Relaxed structures from a DFT study of Sn on Mo's site at the ⟨100⟩ edge dislocation in Mo (Im-3m)

They can include metastable forms and reference structures, such as a clean host or a free molecule. Learned potentials proposed many of the starting structures, and made any amorphous part.

The defect in the dipole's cell (Mo587Sn), relaxed in PBEsol with the first 380 atoms held:
588
Lattice="33.1361 0 0 0.0801 30.9729 2.2131 0 0 8.8525" pbc="T T T"
Mo 2.434 0.115 2.214
Mo 15.677 0.063 2.215
Mo 5.752 0.269 2.214
Mo 12.323 0.321 2.215
Mo 9.05 0.395 2.215
Mo 17.471 2.063 2.214
Mo 3.99 2.324 2.214
Mo 14.122 2.3 2.215
Mo 7.349 2.524 2.214
Mo 10.694 2.629 2.215
Mo 15.973 4.303 2.215
Mo 5.458 4.538 2.214
Mo 12.685 4.525 2.216
Mo 8.857 4.796 2.215
Mo 11.289 6.626 2.218
Mo 14.548 6.554 2.215
Mo 6.757 6.777 2.215
Mo 13.34 8.846 2.216
Mo 7.712 9.121 2.216
Mo 10.466 9.086 2.216
Mo 14.979 11.032 2.215
Mo 12.019 11.245 2.215
Mo 6.087 11.284 2.215
Mo 9.059 11.44 2.216
Mo 16.539 13.212 2.215
Mo 13.554 13.409 2.215
Mo 4.524 13.46 2.214
Mo 7.526 13.598 2.215
Mo 10.556 13.59 2.215
Mo 18.055 15.391 2.215
Mo 2.993 15.645 2.214
Mo 15.066 15.583 2.214
Mo 6.005 15.781 2.215
Mo 9.036 15.83 2.215
Mo 12.066 15.757 2.214
Mo 19.566 17.566 2.213
Mo 1.456 17.835 2.215
Mo 16.581 17.763 2.214
Mo 13.58 17.935 2.214
Mo 4.477 17.969 2.215
Mo 10.555 18.044 2.214
Mo 7.514 18.054 2.215
Mo 24.062 19.534 2.213
Mo 21.101 19.73 2.213
Mo 27.034 19.691 2.214
Mo 18.141 19.942 2.214
Mo 30.007 19.87 2.215
Mo 33.016 20.023 2.215
Mo 15.141 20.119 2.214
Mo 2.918 20.157 2.215
Mo 12.102 20.246 2.214
Mo 5.977 20.26 2.215
Mo 9.043 20.297 2.214
Mo 22.655 21.888 2.212
Mo 25.409 21.853 2.213
Mo 28.334 22.049 2.214
Mo 19.781 22.128 2.212
Mo 31.36 22.201 2.214
Mo 1.3 22.333 2.214
Mo 16.776 22.287 2.213
Mo 4.4 22.446 2.214
Mo 13.705 22.431 2.213
Mo 7.506 22.517 2.214
Mo 10.61 22.515 2.213
Mo 26.363 24.197 2.214
Mo 21.832 24.349 2.211
Mo 18.573 24.421 2.213
Mo 29.548 24.352 2.214
Mo 32.73 24.48 2.214
Mo 2.761 24.602 2.214
Mo 15.397 24.58 2.213
Mo 5.925 24.702 2.214
Mo 9.081 24.747 2.214
Mo 12.236 24.702 2.214
Mo 24.264 26.178 2.214
Mo 20.435 26.449 2.213
Mo 27.663 26.436 2.214
Mo 30.955 26.588 2.214
Mo 1.064 26.721 2.214
Mo 17.148 26.671 2.214
Mo 4.29 26.847 2.214
Mo 13.915 26.841 2.214
Mo 7.504 26.938 2.214
Mo 10.705 26.945 2.214
Mo 22.427 28.345 2.214
Mo 25.771 28.451 2.214
Mo 29.13 28.65 2.214
Mo 18.998 28.674 2.214
Mo 32.45 28.802 2.214
Mo 2.599 28.945 2.214
Mo 15.65 28.911 2.214
Mo 5.874 29.08 2.214
Mo 12.366 29.101 2.214
Mo 9.124 29.161 2.214
Mo 20.797 30.653 2.214
Mo 17.444 30.911 2.214
Mo 4.091 0.192 4.427
Mo 13.983 0.196 4.428
Mo 7.407 0.346 4.428
Mo 10.68 0.395 4.428
Mo 15.801 2.174 4.428
Mo 5.661 2.414 4.427
Mo 12.339 2.514 4.428
Mo 9 2.595 4.428
Mo 14.342 4.405 4.428
Mo 7.144 4.661 4.428
Mo 10.455 4.899 4.429
Mo 16.128 6.475 4.428
Mo 12.932 6.615 4.43
Mo 5.148 6.69 4.428
Mo 8.415 6.878 4.427
Mo 14.824 8.769 4.429
Mo 11.86 8.926 4.429
Mo 6.259 9.002 4.428
Mo 9.098 9.301 4.43
Mo 16.474 10.94 4.428
Mo 13.495 11.123 4.428
Mo 4.602 11.191 4.428
Mo 7.555 11.398 4.428
Mo 10.557 11.389 4.429
Mo 15.046 13.31 4.428
Mo 6.022 13.54 4.428
Mo 12.062 13.508 4.428
Mo 9.043 13.622 4.428
Mo 16.56 15.487 4.427
Mo 4.498 15.715 4.428
Mo 13.567 15.676 4.427
Mo 7.518 15.821 4.428
Mo 10.553 15.811 4.428
Mo 21.059 17.467 4.427
Mo 18.075 17.664 4.427
Mo 33.089 17.759 4.428
Mo 2.965 17.906 4.428
Mo 15.084 17.856 4.427
Mo 5.994 18.022 4.428
Mo 12.071 18.002 4.427
Mo 9.035 18.062 4.428
Mo 22.563 19.585 4.426
Mo 25.565 19.577 4.427
Mo 28.519 19.783 4.427
Mo 19.626 19.851 4.427
Mo 31.508 19.949 4.428
Mo 16.647 20.034 4.427
Mo 1.396 20.094 4.428
Mo 4.446 20.214 4.428
Mo 13.624 20.189 4.427
Mo 7.51 20.289 4.427
Mo 10.575 20.283 4.427
Mo 24.022 21.673 4.425
Mo 21.261 22.048 4.425
Mo 26.861 21.973 4.427
Mo 29.839 22.131 4.427
Mo 18.297 22.206 4.426
Mo 32.895 22.269 4.428
Mo 2.85 22.392 4.428
Mo 15.249 22.365 4.427
Mo 5.954 22.488 4.427
Mo 9.06 22.527 4.427
Mo 12.161 22.481 4.427
Mo 24.705 24.096 4.428
Mo 27.972 24.284 4.427
Mo 20.189 24.36 4.425
Mo 31.15 24.417 4.427
Mo 1.182 24.542 4.427
Mo 16.993 24.499 4.427
Mo 13.82 24.648 4.426
Mo 4.346 24.657 4.427
Mo 7.506 24.734 4.427
Mo 10.661 24.736 4.427
Mo 22.665 26.076 4.426
Mo 25.977 26.314 4.427
Mo 29.329 26.518 4.427
Mo 18.779 26.569 4.427
Mo 32.583 26.655 4.427
Mo 2.68 26.786 4.427
Mo 15.537 26.76 4.427
Mo 5.898 26.898 4.427
Mo 12.31 26.905 4.427
Mo 9.107 26.956 4.427
Mo 24.12 28.38 4.427
Mo 20.781 28.46 4.426
Mo 27.459 28.56 4.428
Mo 30.798 28.727 4.428
Mo 17.319 28.801 4.427
Mo 0.96 28.874 4.427
Mo 4.24 29.016 4.427
Mo 14.005 29.014 4.428
Mo 7.503 29.132 4.427
Mo 10.745 29.151 4.428
Mo 19.138 30.778 4.427
Mo 2.434 0.115 6.641
Mo 15.677 0.063 6.641
Mo 5.753 0.269 6.64
Mo 12.323 0.321 6.641
Mo 9.05 0.395 6.641
Mo 17.471 2.063 6.641
Mo 3.99 2.324 6.64
Mo 14.122 2.3 6.641
Mo 7.349 2.524 6.641
Mo 10.694 2.629 6.641
Mo 15.973 4.303 6.641
Mo 5.458 4.538 6.64
Mo 12.685 4.525 6.642
Mo 8.857 4.797 6.641
Mo 11.289 6.626 6.643
Mo 14.548 6.554 6.642
Mo 6.757 6.777 6.641
Mo 13.34 8.846 6.643
Mo 7.712 9.121 6.642
Mo 10.466 9.086 6.643
Mo 14.979 11.032 6.641
Mo 12.019 11.245 6.641
Mo 6.087 11.284 6.641
Mo 9.059 11.44 6.642
Mo 16.539 13.212 6.641
Mo 13.554 13.409 6.641
Mo 4.524 13.46 6.64
Mo 7.526 13.598 6.641
Mo 10.556 13.59 6.641
Mo 18.055 15.391 6.641
Mo 2.993 15.645 6.641
Mo 15.066 15.583 6.64
Mo 6.005 15.781 6.641
Mo 9.036 15.83 6.641
Mo 12.066 15.757 6.641
Mo 19.566 17.566 6.64
Mo 1.456 17.835 6.641
Mo 16.581 17.763 6.64
Mo 13.58 17.935 6.64
Mo 4.477 17.969 6.641
Mo 10.555 18.044 6.64
Mo 7.514 18.054 6.641
Mo 24.062 19.534 6.639
Mo 21.101 19.73 6.64
Mo 27.034 19.691 6.64
Mo 18.141 19.942 6.64
Mo 30.007 19.87 6.641
Mo 33.016 20.023 6.641
Mo 15.141 20.119 6.64
Mo 2.918 20.157 6.641
Mo 12.102 20.246 6.64
Mo 5.977 20.26 6.641
Mo 9.043 20.297 6.64
Mo 22.655 21.888 6.638
Mo 25.409 21.853 6.639
Mo 28.334 22.049 6.641
Mo 19.781 22.128 6.638
Mo 31.36 22.201 6.641
Mo 1.3 22.333 6.641
Mo 16.776 22.287 6.639
Mo 4.4 22.446 6.641
Mo 13.705 22.431 6.64
Mo 7.506 22.517 6.64
Mo 10.61 22.515 6.64
Mo 26.363 24.197 6.64
Mo 21.832 24.348 6.638
Mo 18.573 24.421 6.639
Mo 29.548 24.352 6.64
Mo 32.73 24.48 6.64
Mo 2.761 24.602 6.641
Mo 15.397 24.58 6.64
Mo 5.925 24.702 6.64
Mo 9.081 24.747 6.64
Mo 12.236 24.702 6.64
Mo 24.264 26.178 6.64
Mo 20.435 26.449 6.639
Mo 27.662 26.436 6.641
Mo 30.955 26.588 6.64
Mo 1.064 26.721 6.64
Mo 17.148 26.671 6.64
Mo 4.29 26.847 6.64
Mo 13.915 26.841 6.64
Mo 7.504 26.938 6.64
Mo 10.705 26.945 6.64
Mo 22.427 28.345 6.64
Mo 25.771 28.451 6.64
Mo 29.13 28.65 6.641
Mo 18.998 28.674 6.64
Mo 32.45 28.802 6.641
Mo 2.599 28.945 6.64
Mo 15.65 28.911 6.64
Mo 5.874 29.08 6.64
Mo 12.366 29.101 6.641
Mo 9.124 29.161 6.64
Mo 20.797 30.653 6.64
Mo 17.444 30.911 6.64
Mo 4.091 0.192 8.854
Mo 13.983 0.196 8.854
Mo 7.407 0.346 8.854
Mo 10.68 0.395 8.855
Mo 15.801 2.174 8.855
Mo 5.661 2.414 8.854
Mo 12.339 2.514 8.855
Mo 9 2.595 8.855
Mo 14.341 4.405 8.855
Mo 7.144 4.661 8.855
Mo 10.456 4.897 8.856
Mo 16.128 6.475 8.855
Mo 12.932 6.615 8.857
Mo 5.148 6.69 8.855
Mo 8.415 6.878 8.854
Mo 14.824 8.769 8.856
Mo 11.86 8.926 8.856
Mo 6.259 9.002 8.855
Mo 9.098 9.301 8.856
Mo 16.474 10.94 8.855
Mo 13.495 11.123 8.855
Mo 4.602 11.192 8.854
Mo 7.555 11.398 8.854
Mo 10.557 11.389 8.855
Mo 15.046 13.31 8.855
Mo 6.022 13.54 8.855
Mo 12.062 13.508 8.855
Mo 9.043 13.622 8.855
Mo 16.56 15.487 8.854
Mo 4.498 15.715 8.855
Mo 13.567 15.676 8.854
Mo 7.518 15.821 8.855
Mo 10.553 15.811 8.854
Mo 21.059 17.467 8.853
Mo 18.075 17.664 8.854
Mo 33.089 17.759 8.855
Mo 2.965 17.906 8.854
Mo 15.084 17.856 8.854
Mo 5.994 18.022 8.855
Mo 12.071 18.002 8.854
Mo 9.035 18.062 8.854
Mo 22.563 19.585 8.853
Mo 25.565 19.577 8.854
Mo 28.519 19.783 8.854
Mo 19.626 19.851 8.853
Mo 31.508 19.949 8.854
Mo 16.647 20.034 8.854
Mo 1.396 20.094 8.855
Mo 4.446 20.214 8.854
Mo 13.624 20.189 8.854
Mo 7.51 20.289 8.854
Mo 10.575 20.283 8.854
Mo 24.022 21.673 8.852
Mo 21.261 22.048 8.852
Mo 26.862 21.973 8.853
Mo 29.839 22.131 8.854
Mo 18.297 22.206 8.853
Mo 32.895 22.269 8.854
Mo 2.85 22.392 8.854
Mo 15.249 22.365 8.853
Mo 5.954 22.488 8.854
Mo 9.06 22.527 8.854
Mo 12.161 22.481 8.854
Mo 24.705 24.096 8.854
Mo 27.972 24.284 8.854
Mo 20.189 24.36 8.852
Mo 31.15 24.417 8.854
Mo 1.182 24.542 8.854
Mo 16.992 24.499 8.854
Mo 13.82 24.648 8.853
Mo 4.346 24.657 8.854
Mo 7.506 24.734 8.854
Mo 10.661 24.736 8.853
Mo 22.666 26.076 8.853
Mo 25.977 26.314 8.854
Mo 29.329 26.518 8.854
Mo 18.779 26.569 8.853
Mo 32.583 26.655 8.854
Mo 2.68 26.786 8.854
Mo 15.537 26.76 8.854
Mo 5.898 26.898 8.854
Mo 12.31 26.905 8.854
Mo 9.107 26.956 8.854
Mo 24.121 28.38 8.854
Mo 20.781 28.46 8.853
Mo 27.459 28.56 8.855
Mo 30.798 28.727 8.854
Mo 17.319 28.801 8.854
Mo 0.96 28.874 8.854
Mo 4.24 29.016 8.854
Mo 14.005 29.014 8.854
Mo 7.503 29.132 8.854
Mo 10.745 29.151 8.854
Mo 19.138 30.778 8.854
Mo 23.996 1.813 2.216
Mo 20.753 1.872 2.214
Mo 27.246 1.891 2.212
Mo 30.523 2.027 2.216
Mo 0.673 2.17 2.213
Mo 22.414 4.026 2.215
Mo 25.615 4.024 2.209
Mo 19.204 4.133 2.215
Mo 28.832 4.116 2.21
Mo 32.059 4.25 2.215
Mo 2.168 4.385 2.215
Mo 24.027 6.22 2.206
Mo 20.881 6.272 2.217
Mo 27.196 6.276 2.222
Mo 17.722 6.394 2.215
Mo 30.372 6.365 2.205
Mo 0.394 6.493 2.217
Mo 3.574 6.622 2.214
Mo 19.409 8.543 2.217
Mo 22.497 8.46 2.221
Mo 25.575 8.458 2.154
Mo 28.762 8.531 2.155
Mo 31.834 8.643 2.221
Mo 16.342 8.687 2.215
Mo 1.767 8.773 2.216
Mo 4.79 8.926 2.214
Mo 21.014 10.728 2.217
Mo 24.068 10.685 2.205
Mo 27.144 10.716 2.219
Mo 30.212 10.826 2.205
Mo 17.979 10.856 2.214
Mo 0.108 10.952 2.217
Mo 3.115 11.105 2.213
Mo 22.564 12.933 2.215
Mo 25.606 12.932 2.208
Mo 19.539 13.041 2.215
Mo 28.645 13.018 2.209
Mo 31.666 13.142 2.215
Mo 1.533 13.296 2.215
Mo 24.083 15.145 2.216
Mo 21.053 15.219 2.214
Mo 27.115 15.197 2.212
Mo 30.128 15.33 2.217
Mo 33.129 15.488 2.215
Mo 22.563 17.388 2.212
Mo 25.594 17.378 2.214
Mo 28.597 17.517 2.215
Mo 31.59 17.683 2.214
Mo 24.071 30.58 2.214
Mo 27.368 30.702 2.215
Mo 30.687 30.858 2.214
Mo 0.777 0.038 4.427
Mo 22.369 1.817 4.427
Mo 25.616 1.839 4.427
Mo 19.11 1.96 4.427
Mo 28.883 1.955 4.428
Mo 32.17 2.092 4.428
Mo 2.328 2.245 4.427
Mo 24.009 4.011 4.428
Mo 20.813 4.067 4.428
Mo 27.222 4.056 4.428
Mo 17.583 4.215 4.428
Mo 30.447 4.178 4.428
Mo 0.536 4.316 4.428
Mo 3.791 4.457 4.427
Mo 22.448 6.234 4.428
Mo 25.571 6.179 4.428
Mo 19.298 6.325 4.428
Mo 28.825 6.254 4.428
Mo 31.951 6.428 4.428
Mo 1.974 6.556 4.428
Mo 24.075 8.449 4.428
Mo 20.972 8.493 4.428
Sn 27.168 8.475 4.428
Mo 17.875 8.609 4.428
Mo 30.257 8.583 4.427
Mo 0.214 8.705 4.428
Mo 3.278 8.844 4.428
Mo 22.537 10.698 4.427
Mo 25.576 10.749 4.427
Mo 19.493 10.786 4.428
Mo 28.706 10.823 4.428
Mo 31.734 10.887 4.428
Mo 1.616 11.025 4.428
Mo 24.08 12.922 4.427
Mo 21.05 12.973 4.428
Mo 27.127 12.973 4.427
Mo 18.036 13.118 4.428
Mo 30.159 13.075 4.428
Mo 0.031 13.216 4.427
Mo 3.027 13.377 4.427
Mo 22.562 15.172 4.427
Mo 25.601 15.157 4.427
Mo 19.55 15.301 4.428
Mo 28.624 15.263 4.427
Mo 31.632 15.414 4.428
Mo 1.495 15.569 4.427
Mo 24.077 17.355 4.427
Mo 27.098 17.435 4.427
Mo 30.093 17.598 4.428
Mo 22.439 30.575 4.426
Mo 25.713 30.625 4.428
Mo 29.03 30.779 4.428
Mo 32.345 30.932 4.426
Mo 23.996 1.813 6.639
Mo 20.753 1.871 6.641
Mo 27.246 1.891 6.644
Mo 30.523 2.028 6.64
Mo 0.673 2.17 6.642
Mo 22.414 4.026 6.64
Mo 25.615 4.024 6.646
Mo 19.204 4.132 6.64
Mo 28.832 4.116 6.646
Mo 32.059 4.25 6.641
Mo 2.168 4.385 6.64
Mo 24.028 6.219 6.65
Mo 20.881 6.272 6.638
Mo 27.196 6.275 6.633
Mo 17.722 6.394 6.642
Mo 0.394 6.493 6.639
Mo 3.574 6.622 6.641
Mo 19.409 8.543 6.64
Mo 22.497 8.459 6.635
Mo 31.833 8.642 6.635
Mo 16.342 8.687 6.642
Mo 1.767 8.773 6.639
Mo 4.79 8.926 6.641
Mo 21.014 10.728 6.639
Mo 24.068 10.685 6.65
Mo 27.144 10.716 6.635
Mo 17.979 10.856 6.642
Mo 0.108 10.952 6.638
Mo 3.115 11.105 6.641
Mo 22.564 12.933 6.64
Mo 25.606 12.932 6.645
Mo 19.539 13.041 6.64
Mo 28.645 13.018 6.646
Mo 31.666 13.142 6.64
Mo 1.533 13.296 6.64
Mo 24.083 15.145 6.638
Mo 21.053 15.219 6.641
Mo 27.115 15.197 6.642
Mo 30.128 15.33 6.638
Mo 33.129 15.489 6.641
Mo 22.563 17.388 6.641
Mo 25.594 17.378 6.641
Mo 28.597 17.517 6.641
Mo 31.59 17.683 6.642
Mo 24.069 30.578 6.64
Mo 27.368 30.704 6.641
Mo 30.688 30.856 6.641
Mo 30.372 6.365 6.65
Mo 25.574 8.458 6.7
Mo 28.761 8.53 6.701
Mo 30.212 10.826 6.65
Mo 0.779 0.037 8.854
Mo 22.373 1.82 8.853
Mo 25.617 1.837 8.854
Mo 19.114 1.96 8.854
Mo 28.881 1.954 8.854
Mo 32.164 2.097 8.854
Mo 2.324 2.246 8.853
Mo 24.014 4.013 8.854
Mo 20.809 4.068 8.854
Mo 27.222 4.087 8.854
Mo 17.582 4.214 8.854
Mo 30.44 4.183 8.854
Mo 0.54 4.319 8.854
Mo 3.793 4.456 8.854
Mo 22.458 6.239 8.854
Mo 25.613 6.226 8.854
Mo 19.297 6.325 8.855
Mo 28.776 6.303 8.854
Mo 31.94 6.433 8.855
Mo 1.974 6.556 8.854
Mo 24.049 8.446 8.854
Mo 20.961 8.493 8.854
Mo 27.167 8.488 8.854
Mo 17.872 8.609 8.855
Mo 30.283 8.582 8.854
Mo 0.225 8.705 8.854
Mo 3.282 8.844 8.854
Mo 22.544 10.69 8.853
Mo 25.609 10.699 8.853
Mo 19.494 10.787 8.854
Mo 28.678 10.775 8.854
Mo 31.727 10.879 8.854
Mo 1.615 11.027 8.854
Mo 24.084 12.916 8.853
Mo 27.127 12.943 8.853
Mo 21.048 12.973 8.854
Mo 18.035 13.119 8.854
Mo 30.157 13.072 8.854
Mo 0.033 13.217 8.854
Mo 3.029 13.379 8.853
Mo 22.566 15.167 8.854
Mo 25.603 15.157 8.853
Mo 19.553 15.3 8.854
Mo 28.623 15.264 8.854
Mo 31.629 15.411 8.854
Mo 1.493 15.568 8.854
Mo 24.078 17.353 8.853
Mo 27.099 17.437 8.853
Mo 30.093 17.596 8.854
Mo 22.439 30.575 8.854
Mo 25.713 30.625 8.853
Mo 29.03 30.78 8.854
Mo 32.345 30.932 8.856

The defect in the perfect supercell (Mo251Sn), relaxed in PBEsol with the first 46 atoms held:
252
Lattice="21.9088 0 0 10.9544 19.9182 0 0 0 8.8525" pbc="T T T"
Mo 10.954 2.213 0
Mo 10.954 6.639 0
Mo 9.39 8.853 0
Mo 12.519 8.853 0
Mo 17.214 11.066 0
Mo 20.344 11.066 0
Mo 23.474 11.066 0
Mo 26.604 11.066 0
Mo 21.909 13.279 0
Mo 21.909 17.705 0
Mo 10.954 0 2.213
Mo 10.954 4.426 2.213
Mo 9.39 6.639 2.213
Mo 12.519 6.639 2.213
Mo 7.825 8.853 2.213
Mo 10.954 8.853 2.213
Mo 14.084 8.853 2.213
Mo 18.779 11.066 2.213
Mo 21.909 11.066 2.213
Mo 25.039 11.066 2.213
Mo 20.344 13.279 2.213
Mo 23.474 13.279 2.213
Mo 21.909 15.492 2.213
Mo 10.954 2.213 4.426
Mo 10.954 6.639 4.426
Mo 9.39 8.853 4.426
Mo 12.519 8.853 4.426
Mo 17.214 11.066 4.426
Mo 20.344 11.066 4.426
Mo 23.474 11.066 4.426
Mo 26.604 11.066 4.426
Mo 21.909 13.279 4.426
Mo 21.909 17.705 4.426
Mo 10.954 0 6.639
Mo 10.954 4.426 6.639
Mo 9.39 6.639 6.639
Mo 12.519 6.639 6.639
Mo 7.825 8.853 6.639
Mo 10.954 8.853 6.639
Mo 14.084 8.853 6.639
Mo 18.779 11.066 6.639
Mo 21.909 11.066 6.639
Mo 25.039 11.066 6.639
Mo 20.344 13.279 6.639
Mo 23.474 13.279 6.639
Mo 21.909 15.492 6.639
Mo 6.251 0 -0.001
Mo 9.388 0 0
Mo 12.521 0 -0.001
Mo 15.658 0 -0.001
Mo 18.786 0 0
Mo 14.081 2.213 0
Mo 17.201 2.219 0
Mo 1.606 2.274 -0.001
Mo 20.298 2.277 -0.001
Mo 3.136 4.433 0
Mo 6.259 4.428 -0.001
Mo 9.39 4.426 -0.001
Mo 12.518 4.426 0
Mo 15.649 4.429 0
Mo 4.7 6.647 -0.001
Mo 7.829 6.641 -0.001
Mo 14.08 6.642 0
Mo 17.208 6.648 -0.001
Mo 23.474 6.642 0
Mo 6.26 8.849 0
Mo 15.649 8.851 0
Mo 18.779 8.854 -0.001
Mo 21.909 8.852 -0.001
Mo 25.039 8.854 -0.001
Mo 7.824 11.064 0
Mo 10.954 11.067 0
Mo 14.085 11.064 0
Mo 9.389 13.276 0
Mo 12.521 13.276 0.001
Mo 15.655 13.27 0
Mo 18.783 13.277 0
Mo 25.035 13.277 0
Mo 28.164 13.27 0
Mo 10.954 15.474 0
Mo 14.09 15.484 0
Mo 17.214 15.489 -0.001
Mo 23.474 15.492 0
Mo 26.605 15.49 0
Mo 12.565 17.641 0
Mo 31.257 17.645 0
Mo 25.036 17.704 0.001
Mo 28.157 17.7 0
Mo 4.709 0.001 2.206
Mo 7.83 0.001 2.209
Mo 14.079 0 2.213
Mo 17.199 0 2.209
Mo 3.141 2.22 2.221
Mo 6.263 2.215 2.21
Mo 9.39 2.214 2.213
Mo 12.517 2.213 2.214
Mo 15.645 2.214 2.211
Mo 18.766 2.22 2.222
Mo 21.908 2.207 2.201
Mo 4.698 4.43 2.213
Mo 7.827 4.427 2.212
Mo 14.082 4.427 2.212
Mo 17.212 4.429 2.213
Mo 20.343 4.437 2.217
Mo 23.476 4.438 2.218
Mo 6.262 6.64 2.214
Mo 15.648 6.641 2.214
Mo 18.778 6.639 2.21
Mo 21.908 6.642 2.215
Mo 25.039 6.638 2.211
Mo 17.214 8.857 2.214
Mo 20.344 8.854 2.212
Mo 23.475 8.855 2.213
Mo 26.605 8.857 2.214
Mo 6.258 11.06 2.214
Mo 9.389 11.064 2.213
Mo 12.519 11.064 2.214
Mo 15.65 11.061 2.215
Mo 7.824 13.279 2.211
Mo 10.955 13.277 2.216
Mo 14.086 13.279 2.211
Mo 17.215 13.277 2.213
Mo 26.602 13.277 2.213
Mo 9.387 15.481 2.218
Mo 12.519 15.48 2.22
Mo 15.651 15.488 2.213
Mo 18.781 15.491 2.212
Mo 25.036 15.49 2.213
Mo 28.165 15.488 2.212
Mo 10.955 17.709 2.203
Mo 14.095 17.698 2.222
Mo 17.218 17.704 2.211
Mo 20.345 17.704 2.213
Mo 23.473 17.704 2.214
Mo 26.6 17.704 2.211
Mo 29.722 17.697 2.222
Mo 1.605 0 2.269
Mo 20.298 0 2.269
Mo 0 0 4.426
Mo 3.143 0.001 4.425
Mo 6.259 0 4.425
Mo 9.391 0 4.424
Mo 12.517 0 4.428
Mo 15.65 0 4.427
Mo 18.766 -0.001 4.427
Mo 1.567 2.226 4.427
Mo 4.698 2.213 4.426
Mo 7.828 2.214 4.425
Mo 14.08 2.213 4.426
Mo 17.212 2.212 4.427
Mo 20.343 2.226 4.424
Mo 3.13 4.43 4.426
Mo 6.261 4.427 4.426
Mo 9.39 4.427 4.426
Mo 12.517 4.427 4.426
Mo 15.647 4.427 4.426
Mo 18.779 4.429 4.426
Mo 21.909 4.415 4.425
Mo 4.697 6.644 4.426
Mo 7.826 6.64 4.426
Mo 14.083 6.64 4.426
Mo 17.214 6.642 4.426
Mo 20.345 6.644 4.425
Mo 23.475 6.645 4.426
Mo 15.649 8.85 4.426
Mo 6.261 8.851 4.426
Mo 18.779 8.853 4.425
Mo 21.908 8.855 4.426
Mo 25.039 8.852 4.426
Mo 7.825 11.066 4.426
Mo 10.955 11.064 4.426
Mo 14.085 11.065 4.427
Mo 9.389 13.274 4.426
Mo 12.519 13.275 4.427
Mo 15.649 13.275 4.426
Mo 18.78 13.278 4.426
Mo 25.038 13.278 4.426
Mo 28.166 13.274 4.426
Mo 10.955 15.503 4.426
Mo 14.085 15.489 4.426
Mo 17.216 15.491 4.426
Mo 20.346 15.491 4.426
Mo 23.473 15.491 4.426
Mo 26.603 15.491 4.426
Mo 29.733 15.488 4.426
Mo 12.52 17.692 4.427
Mo 15.651 17.705 4.425
Mo 18.782 17.704 4.425
Mo 25.035 17.704 4.426
Mo 28.165 17.705 4.426
Mo 31.296 17.692 4.425
Mo 1.611 0 6.582
Mo 4.71 0 6.643
Mo 7.83 0 6.638
Mo 14.078 -0.001 6.643
Mo 17.199 -0.001 6.646
Mo 20.303 0 6.582
Mo 3.141 2.221 6.63
Mo 6.264 2.213 6.641
Mo 9.39 2.214 6.638
Mo 12.518 2.213 6.638
Mo 15.645 2.214 6.641
Mo 18.767 2.22 6.63
Mo 21.908 2.209 6.648
Mo 4.698 4.43 6.639
Mo 7.827 4.428 6.639
Mo 14.082 4.427 6.64
Mo 17.212 4.43 6.639
Mo 20.344 4.438 6.632
Mo 23.477 4.437 6.634
Mo 6.261 6.641 6.639
Mo 15.648 6.641 6.639
Mo 18.777 6.639 6.641
Mo 21.908 6.641 6.636
Mo 25.04 6.639 6.641
Mo 17.213 8.857 6.637
Mo 20.344 8.855 6.638
Mo 23.474 8.855 6.639
Mo 26.605 8.857 6.638
Mo 6.259 11.061 6.639
Mo 9.389 11.064 6.639
Mo 12.519 11.064 6.64
Mo 15.65 11.061 6.639
Mo 7.824 13.28 6.641
Mo 10.955 13.277 6.637
Mo 14.085 13.279 6.642
Mo 17.215 13.277 6.638
Mo 26.602 13.277 6.638
Mo 9.388 15.481 6.633
Mo 12.52 15.481 6.634
Mo 15.651 15.488 6.639
Mo 18.781 15.491 6.639
Mo 25.037 15.491 6.64
Mo 28.166 15.488 6.639
Mo 10.955 17.711 6.65
Mo 14.097 17.698 6.63
Mo 17.218 17.704 6.64
Mo 20.346 17.705 6.638
Mo 23.473 17.704 6.639
Mo 26.6 17.703 6.641
Mo 29.722 17.698 6.63
Sn 0 0 8.852
Mo 3.123 0 8.851
Mo 4.706 2.218 8.851
Mo 7.827 2.214 8.851
Mo 18.773 4.434 8.852
Mo 21.909 4.444 8.851
Mo 20.342 6.642 8.851
Mo 20.345 15.492 8.852
Mo 29.727 15.485 8.852
Mo 15.662 17.699 8.852
Mo 18.782 17.704 8.852
